Relaxed structures from a DFT study of interstitial V at the perfect 60° dislocation in Si (Fd-3m)

They can include metastable forms and reference structures, such as a clean host or a free molecule. Learned potentials proposed many of the starting structures, and made any amorphous part.

The defect in the dipole's cell (Si576V, net moment 3 μB), relaxed in r2SCAN:
577
Lattice="18.2425 -18.9558 -1.0481 21.6862 18.9558 0.6063 0 0 15.3992" pbc="T T T"
Si 23.831 -0.399 -0.182
Si 25.974 0.444 -0.192
Si 17.625 -2.759 -0.062
Si 19.834 -16.193 0.005
Si 22.112 -15.393 0.019
Si 20.054 -6.709 0.049
Si 22.264 -5.917 0.048
Si 15.475 -3.595 0.005
Si 22.106 -3.554 -0.034
Si 24.314 -2.737 -0.014
Si 15.598 -15.355 0.062
Si 15.681 -13.022 0.134
Si 22.28 -13.028 0.069
Si 24.55 -12.27 0.11
Si 17.883 -12.213 0.085
Si 17.908 -9.864 0.104
Si 24.591 -9.879 0.107
Si 20.116 -9.067 0.08
Si 13.499 -6.829 0.143
Si 26.829 -6.667 0.122
Si 15.641 -5.947 0.085
Si 29.054 -3.35 0.137
Si 11.292 -3.178 0.142
Si 13.546 -9.146 0.172
Si 26.843 -9.087 0.167
Si 29.074 -5.792 0.186
Si 11.346 -9.874 0.34
Si 31.467 -2.699 0.346
Si 10.886 -0.93 0.329
Si 9.124 -6.143 0.48
Si 32.269 -0.444 0.462
Si 38.792 -0.424 0.51
Si 34.566 0.337 0.516
Si 6.908 -6.781 0.602
Si 9.137 -3.857 0.586
V 32.746 2.093 0.717
Si 35.141 2.706 0.714
Si 4.975 -2.742 0.754
Si 30.783 3.853 0.865
Si 33.04 6.776 0.873
Si 5.424 -0.407 0.967
Si 7.7 0.31 1.036
Si 1.133 0.425 0.97
Si 30.828 6.136 1.01
Si 29.051 0.896 1.145
Si 8.398 2.618 1.131
Si 28.596 9.868 1.138
Si 10.839 3.286 1.341
Si 10.84 5.738 1.295
Si 26.439 6.82 1.338
Si 13.081 9.051 1.314
Si 26.396 9.139 1.307
Si 24.291 13.073 1.348
Si 28.648 3.141 1.357
Si 17.676 5.91 1.433
Si 24.297 5.937 1.396
Si 13.091 6.628 1.359
Si 19.888 6.708 1.432
Si 19.832 9.071 1.4
Si 15.335 9.853 1.373
Si 22.042 9.881 1.376
Si 15.378 12.245 1.371
Si 22.085 12.241 1.394
Si 17.648 13.014 1.412
Si 24.44 15.426 1.416
Si 15.622 2.724 1.495
Si 22.314 2.748 1.544
Si 17.831 3.545 1.515
Si 24.464 3.584 1.477
Si 17.812 15.378 1.461
Si 20.09 16.194 1.474
Si 13.973 -0.458 1.673
Si 20.542 -0.412 1.727
Si 16.113 0.387 1.662
Si 22.721 0.406 1.735
Si 27.187 -0.304 1.759
Si 18.779 -15.38 1.942
Si 18.754 -3.565 1.88
Si 25.536 -3.502 1.946
Si 14.372 -2.807 1.925
Si 20.939 -2.759 1.869
Si 16.556 -16.234 1.976
Si 18.948 -13.024 2.001
Si 21.181 -12.226 1.995
Si 21.226 -9.86 2.005
Si 16.8 -9.093 2.035
Si 23.462 -9.076 2.022
Si 16.737 -6.74 2.011
Si 23.419 -6.697 1.986
Si 18.922 -5.924 1.967
Si 25.651 -5.887 2.023
Si 12.359 -3.905 2.046
Si 27.775 -2.622 2.003
Si 14.589 -12.26 2.068
Si 14.614 -9.922 2.095
Si 27.969 -9.931 2.111
Si 30.216 -6.639 2.135
Si 12.433 -6.187 2.121
Si 32.499 -5.898 2.241
Si 10.239 -9.163 2.304
Si 32.617 -3.516 2.279
Si 34.952 -2.777 2.339
Si 31.15 0.659 2.287
Si 10.228 -6.862 2.365
Si 37.772 0.396 2.448
Si 5.857 -5.96 2.55
Si 8.117 -2.951 2.546
Si 35.532 -0.461 2.451
Si 5.927 -3.632 2.646
Si 33.986 3.593 2.644
Si 10.84 -0.897 2.775
Si 31.713 2.938 2.815
Si 34.067 5.93 2.754
Si 2.178 -0.39 2.894
Si 4.466 0.413 2.934
Si 8.561 -0.669 2.957
Si 4.954 2.747 2.991
Si 29.717 6.831 2.979
Si 29.698 9.135 3.034
Si 7.298 3.465 3.058
Si 7.42 5.855 3.092
Si 27.553 6.048 3.243
Si 9.707 6.593 3.197
Si 11.955 9.889 3.221
Si 25.305 9.939 3.226
Si 12.148 2.622 3.321
Si 14.284 5.873 3.306
Si 16.519 6.687 3.345
Si 23.191 6.73 3.32
Si 16.476 9.066 3.308
Si 23.133 9.085 3.294
Si 18.714 9.856 3.325
Si 18.761 12.224 3.333
Si 25.336 12.267 3.258
Si 20.999 13.033 3.328
Si 25.56 2.794 3.422
Si 14.395 3.491 3.384
Si 21.178 3.558 3.448
Si 27.647 3.722 3.38
Si 21.007 5.916 3.364
Si 21.168 15.394 3.385
Si 23.412 16.229 3.368
Si 12.686 0.304 3.501
Si 18.995 2.748 3.462
Si 17.222 -0.422 3.63
Si 19.386 0.401 3.623
Si 23.928 -0.392 3.684
Si 26.097 0.485 3.687
Si 22.105 -3.553 3.816
Si 17.632 -2.765 3.795
Si 24.32 -2.741 3.84
Si 19.833 -16.19 3.857
Si 15.478 -15.422 3.891
Si 22.11 -15.386 3.868
Si 22.28 -13.022 3.918
Si 17.853 -12.242 3.932
Si 20.106 -9.078 3.928
Si 20.05 -6.715 3.896
Si 15.64 -5.953 3.941
Si 22.262 -5.919 3.897
Si 15.485 -3.599 3.851
Si 11.214 -2.998 3.856
Si 15.646 -13.072 3.971
Si 24.55 -12.264 3.958
Si 17.895 -9.884 3.953
Si 24.594 -9.873 3.956
Si 26.847 -9.079 4.015
Si 13.511 -6.869 4.048
Si 26.835 -6.655 3.971
Si 29.083 -5.773 4.03
Si 29.073 -3.323 3.982
Si 13.548 -9.179 4.053
Si 11.346 -9.911 4.191
Si 31.491 -2.654 4.185
Si 32.091 -0.324 4.226
Si 9.133 -6.097 4.318
Si 34.419 0.395 4.319
Si 6.917 -6.752 4.443
Si 9.129 -3.798 4.411
Si 38.803 -0.426 4.359
Si 34.939 2.712 4.546
Si 5.001 -2.743 4.619
Si 33.036 6.732 4.728
Si 1.125 0.429 4.813
Si 30.792 3.801 4.812
Si 5.524 -0.418 4.855
Si 30.815 6.101 4.862
Si 7.87 0.288 4.974
Si 8.43 2.624 4.992
Si 28.598 9.894 4.983
Si 26.426 6.859 5.133
Si 26.392 9.171 5.127
Si 10.854 3.294 5.2
Si 10.846 5.743 5.15
Si 24.297 5.944 5.241
Si 13.095 6.63 5.211
Si 13.084 9.053 5.165
Si 15.337 9.854 5.224
Si 22.043 9.881 5.227
Si 15.381 12.245 5.221
Si 22.087 12.243 5.244
Si 24.297 13.07 5.208
Si 15.612 2.724 5.343
Si 28.711 2.969 5.332
Si 24.449 3.589 5.332
Si 17.673 5.907 5.285
Si 19.886 6.706 5.285
Si 19.832 9.071 5.251
Si 17.652 13.01 5.26
Si 17.813 15.374 5.303
Si 24.456 15.426 5.277
Si 20.092 16.192 5.316
Si 22.303 2.753 5.387
Si 17.828 3.54 5.366
Si 13.842 -0.502 5.496
Si 16.009 0.376 5.498
Si 20.551 -0.413 5.558
Si 22.716 0.41 5.552
Si 18.758 -3.569 5.733
Si 20.941 -2.76 5.72
Si 27.249 -0.325 5.684
Si 16.513 -16.234 5.804
Si 18.754 -15.396 5.787
Si 18.933 -13.037 5.848
Si 21.171 -12.235 5.845
Si 23.415 -6.704 5.836
Si 18.929 -5.927 5.817
Si 12.287 -3.737 5.809
Si 25.537 -3.511 5.797
Si 14.374 -2.811 5.762
Si 14.607 -12.276 5.921
Si 21.219 -9.868 5.855
Si 16.805 -9.092 5.886
Si 23.457 -9.083 5.872
Si 16.745 -6.738 5.861
Si 12.385 -6.062 5.937
Si 25.649 -5.893 5.875
Si 27.784 -2.645 5.86
Si 14.634 -9.949 5.953
Si 27.973 -9.92 5.96
Si 30.223 -6.62 5.984
Si 10.245 -9.151 6.141
Si 32.509 -5.877 6.087
Si 32.631 -3.487 6.121
Si 10.22 -6.846 6.202
Si 34.973 -2.763 6.184
Si 35.468 -0.431 6.247
Si 31.378 0.635 6.235
Si 37.749 0.388 6.281
Si 5.874 -5.952 6.405
Si 8.177 -2.952 6.421
Si 29.099 0.871 6.411
Si 5.97 -3.622 6.51
Si 34.02 3.613 6.523
Si 31.839 2.912 6.632
Si 34.089 5.94 6.625
Si 2.159 -0.387 6.724
Si 4.428 0.422 6.745
Si 4.952 2.751 6.834
Si 29.711 6.852 6.818
Si 8.761 -0.726 6.915
Si 7.298 3.48 6.899
Si 7.42 5.866 6.937
Si 29.702 9.153 6.874
Si 9.708 6.603 7.045
Si 27.573 3.89 7.14
Si 27.507 6.173 7.058
Si 23.138 9.088 7.145
Si 11.959 9.901 7.07
Si 25.322 9.916 7.085
Si 25.353 12.254 7.113
Si 12.151 2.591 7.18
Si 14.393 3.481 7.238
Si 14.282 5.866 7.158
Si 21.016 5.915 7.215
Si 16.516 6.685 7.196
Si 23.199 6.733 7.171
Si 16.475 9.064 7.158
Si 18.713 9.856 7.175
Si 18.76 12.223 7.183
Si 20.996 13.031 7.177
Si 21.162 15.393 7.231
Si 23.4 16.231 7.21
Si 18.998 2.747 7.313
Si 25.56 2.791 7.258
Si 21.182 3.555 7.303
Si 17.221 -0.418 7.446
Si 12.749 0.277 7.425
Si 23.823 -0.403 7.52
Si 19.398 0.4 7.455
Si 25.962 0.442 7.51
Si 17.624 -2.76 7.638
Si 19.822 -16.196 7.704
Si 22.107 -15.396 7.719
Si 20.048 -6.719 7.749
Si 22.259 -5.924 7.748
Si 15.474 -3.595 7.705
Si 22.103 -3.559 7.666
Si 24.312 -2.74 7.686
Si 15.498 -15.431 7.761
Si 15.65 -13.081 7.831
Si 22.277 -13.029 7.768
Si 24.55 -12.269 7.81
Si 17.853 -12.245 7.785
Si 17.894 -9.887 7.804
Si 24.594 -9.875 7.807
Si 20.104 -9.081 7.779
Si 13.498 -6.831 7.842
Si 26.84 -6.652 7.821
Si 15.64 -5.948 7.784
Si 29.091 -3.312 7.84
Si 11.292 -3.178 7.841
Si 13.544 -9.149 7.871
Si 26.849 -9.077 7.866
Si 29.091 -5.765 7.885
Si 11.347 -9.886 8.038
Si 10.886 -0.929 8.028
Si 31.53 -2.646 8.05
Si 9.126 -6.146 8.18
Si 38.79 -0.424 8.208
Si 32.238 -0.344 8.159
Si 34.511 0.388 8.215
Si 6.907 -6.777 8.3
Si 9.138 -3.859 8.286
Si 34.97 2.721 8.42
Si 4.975 -2.743 8.454
Si 30.8 3.84 8.564
Si 33.038 6.763 8.573
Si 5.424 -0.407 8.667
Si 7.701 0.31 8.736
Si 1.137 0.418 8.67
Si 30.822 6.126 8.696
Si 8.399 2.618 8.831
Si 28.594 9.874 8.835
Si 29.052 0.906 8.859
Si 28.651 3.156 9.037
Si 10.84 3.287 9.04
Si 10.841 5.741 8.995
Si 26.44 6.821 9.035
Si 13.084 9.056 9.014
Si 26.396 9.14 9.006
Si 24.291 13.074 9.047
Si 17.677 5.911 9.133
Si 24.298 5.938 9.096
Si 13.093 6.631 9.059
Si 19.888 6.709 9.132
Si 19.833 9.072 9.1
Si 15.338 9.859 9.073
Si 22.043 9.882 9.076
Si 22.084 12.243 9.093
Si 15.382 12.254 9.071
Si 17.655 13.017 9.11
Si 24.439 15.427 9.116
Si 15.623 2.724 9.195
Si 22.312 2.747 9.244
Si 17.832 3.546 9.216
Si 24.461 3.585 9.177
Si 17.819 15.384 9.159
Si 20.101 16.191 9.172
Si 13.973 -0.458 9.373
Si 20.541 -0.412 9.428
Si 16.113 0.388 9.362
Si 22.72 0.406 9.437
Si 27.186 -0.298 9.457
Si 18.764 -15.393 9.645
Si 18.753 -3.565 9.578
Si 25.541 -3.5 9.643
Si 14.372 -2.807 9.624
Si 20.938 -2.759 9.568
Si 16.531 -16.239 9.667
Si 18.938 -13.034 9.699
Si 21.175 -12.232 9.694
Si 21.223 -9.865 9.704
Si 16.8 -9.093 9.733
Si 23.46 -9.078 9.721
Si 16.737 -6.741 9.709
Si 23.419 -6.699 9.684
Si 18.921 -5.925 9.665
Si 25.653 -5.885 9.722
Si 12.359 -3.905 9.745
Si 27.783 -2.613 9.701
Si 14.591 -12.26 9.763
Si 14.617 -9.923 9.792
Si 27.973 -9.925 9.81
Si 30.224 -6.626 9.835
Si 12.433 -6.187 9.82
Si 32.51 -5.886 9.946
Si 10.242 -9.169 10.004
Si 32.632 -3.5 9.985
Si 34.976 -2.77 10.047
Si 31.174 0.691 9.982
Si 10.23 -6.867 10.065
Si 35.512 -0.444 10.133
Si 8.116 -2.952 10.246
Si 37.772 0.382 10.156
Si 5.858 -5.961 10.251
Si 5.927 -3.633 10.347
Si 31.784 2.916 10.4
Si 33.984 3.606 10.369
Si 10.84 -0.897 10.474
Si 34.074 5.936 10.468
Si 2.178 -0.391 10.598
Si 4.467 0.411 10.635
Si 8.561 -0.669 10.657
Si 4.953 2.746 10.691
Si 29.718 6.841 10.664
Si 29.698 9.142 10.73
Si 7.298 3.466 10.757
Si 7.422 5.857 10.791
Si 27.556 6.053 10.942
Si 9.709 6.596 10.896
Si 11.959 9.897 10.92
Si 25.306 9.939 10.926
Si 12.148 2.623 11.021
Si 14.285 5.873 11.005
Si 16.519 6.689 11.045
Si 23.192 6.731 11.019
Si 16.478 9.069 11.008
Si 23.133 9.086 10.994
Si 18.716 9.857 11.025
Si 18.763 12.225 11.034
Si 25.336 12.266 10.958
Si 21.001 13.034 11.031
Si 25.562 2.794 11.119
Si 14.396 3.491 11.084
Si 21.18 3.559 11.15
Si 27.647 3.727 11.064
Si 21.009 5.917 11.064
Si 21.17 15.396 11.091
Si 23.414 16.227 11.071
Si 12.687 0.304 11.2
Si 18.996 2.748 11.163
Si 17.222 -0.422 11.33
Si 19.386 0.401 11.323
Si 23.933 -0.39 11.386
Si 26.104 0.486 11.389
Si 15.485 -3.6 11.55
Si 22.106 -3.552 11.513
Si 17.633 -2.765 11.494
Si 24.321 -2.739 11.536
Si 19.835 -16.191 11.556
Si 15.486 -15.422 11.602
Si 22.111 -15.386 11.568
Si 22.28 -13.022 11.617
Si 17.855 -12.241 11.633
Si 20.106 -9.077 11.627
Si 20.05 -6.714 11.594
Si 15.639 -5.954 11.639
Si 22.263 -5.918 11.595
Si 11.214 -2.998 11.555
Si 15.649 -13.072 11.668
Si 24.55 -12.263 11.656
Si 17.896 -9.883 11.651
Si 24.595 -9.872 11.654
Si 13.548 -9.18 11.749
Si 26.848 -9.078 11.714
Si 13.511 -6.869 11.746
Si 26.836 -6.654 11.669
Si 29.085 -5.771 11.731
Si 29.076 -3.32 11.681
Si 11.346 -9.915 11.898
Si 31.494 -2.648 11.895
Si 32.09 -0.314 11.93
Si 9.133 -6.098 12.016
Si 34.421 0.395 12.023
Si 6.918 -6.755 12.145
Si 9.129 -3.798 12.11
Si 38.801 -0.426 12.073
Si 5.001 -2.744 12.321
Si 34.95 2.71 12.26
Si 30.752 3.821 12.326
Si 33.037 6.727 12.436
Si 1.125 0.428 12.519
Si 5.524 -0.419 12.558
Si 30.809 6.111 12.554
Si 7.87 0.289 12.673
Si 8.43 2.624 12.691
Si 28.6 9.89 12.683
Si 10.846 5.743 12.849
Si 26.429 6.858 12.833
Si 26.393 9.17 12.828
Si 10.854 3.294 12.898
Si 24.3 5.945 12.94
Si 13.095 6.63 12.91
Si 13.084 9.053 12.865
Si 15.337 9.853 12.925
Si 22.043 9.881 12.927
Si 15.382 12.244 12.925
Si 22.086 12.243 12.947
Si 24.297 13.069 12.909
Si 15.612 2.724 13.042
Si 28.717 2.975 13.024
Si 24.457 3.59 13.033
Si 17.673 5.907 12.984
Si 19.887 6.706 12.985
Si 19.832 9.071 12.952
Si 17.653 13.008 12.962
Si 17.816 15.372 13.015
Si 24.456 15.425 12.981
Si 20.094 16.191 13.027
Si 22.309 2.754 13.088
Si 17.828 3.54 13.066
Si 13.841 -0.503 13.195
Si 16.009 0.376 13.197
Si 20.553 -0.412 13.258
Si 22.718 0.411 13.252
Si 18.759 -3.568 13.432
Si 20.942 -2.759 13.418
Si 27.269 -0.324 13.384
Si 16.544 -16.228 13.5
Si 18.774 -15.382 13.489
Si 18.945 -13.025 13.547
Si 21.18 -12.227 13.545
Si 23.416 -6.701 13.534
Si 18.93 -5.925 13.516
Si 12.287 -3.737 13.508
Si 25.533 -3.509 13.494
Si 14.374 -2.811 13.462
Si 14.613 -12.27 13.617
Si 21.224 -9.861 13.554
Si 16.807 -9.089 13.584
Si 23.46 -9.08 13.571
Si 16.746 -6.736 13.56
Si 12.385 -6.062 13.636
Si 25.649 -5.893 13.574
Si 27.78 -2.651 13.556
Si 14.633 -9.944 13.651
Si 27.97 -9.925 13.659
Si 30.216 -6.631 13.683
Si 10.244 -9.147 13.841
Si 32.499 -5.888 13.791
Si 32.619 -3.501 13.823
Si 10.219 -6.843 13.903
Si 34.956 -2.775 13.892
Si 35.481 -0.454 13.929
Si 37.746 0.399 13.992
Si 31.412 0.654 13.957
Si 5.875 -5.955 14.106
Si 8.178 -2.951 14.12
Si 29.123 0.881 14.111
Si 5.971 -3.623 14.211
Si 31.767 3.038 14.17
Si 34.048 3.605 14.24
Si 34.094 5.938 14.34
Si 2.159 -0.387 14.429
Si 4.427 0.424 14.445
Si 4.954 2.752 14.534
Si 29.714 6.843 14.52
Si 8.762 -0.726 14.614
Si 7.298 3.48 14.598
Si 7.42 5.865 14.636
Si 29.705 9.147 14.576
Si 9.707 6.6 14.745
Si 27.59 3.891 14.844
Si 27.508 6.173 14.761
Si 23.139 9.087 14.845
Si 11.956 9.895 14.769
Si 25.323 9.915 14.786
Si 25.354 12.253 14.814
Si 12.15 2.591 14.879
Si 14.392 3.48 14.937
Si 14.281 5.865 14.857
Si 21.016 5.915 14.914
Si 16.515 6.683 14.895
Si 23.2 6.733 14.87
Si 16.475 9.062 14.858
Si 18.711 9.854 14.875
Si 18.758 12.221 14.886
Si 20.994 13.029 14.88
Si 21.161 15.39 14.939
Si 23.398 16.232 14.913
Si 18.999 2.747 15.012
Si 25.573 2.794 14.959
Si 21.184 3.555 15.002
Si 17.22 -0.418 15.145
Si 12.749 0.277 15.124
Si 19.398 0.4 15.154
